At the GGA-PBEsol level, Hf₂AlN MAX phase (P6₃/mmc) shows a second-order elastic constant C33 of 273.8 GPa, a second-order elastic constant C44 of 130.0 GPa, an isotropic Poisson ratio (VRH) of 0.216, a longitudinal sound velocity v_l (polycrystalline) of 5.442 km s⁻¹, a transverse elastic wave velocity in the polycrystal of 3.276 km s⁻¹ and a θ_D from elastic constants of 433.4 K. At the HSE06 hybrid DFT level, the (110) surface of NaLi2Sb (Fm-3m) (7.2 Å film) shows a γ_surf of 0.57 J/m². At the PET-MAD-S 1.6 (machine-learned potential) level, a neutral missing Ta atom (v_{Ta}) (site 2 of 4) in Ta₄NbCN₄ (P3m1) (40-atom cell, chemical potentials of the pure elements) shows a formation enthalpy of 2.82 eV. According to r2SCAN meta-GGA, a neutral Zr vacancy (next to 6 Al, 7 Au and 1 Ni) in Zr2NiAu3Al2 (P3m1) (32-atom cell) has an average displacement of first-nearest-neighbor atoms away from the defect site of -0.015 Å and a maximum displacement of a host atom from its unrelaxed position of 0.140 Å.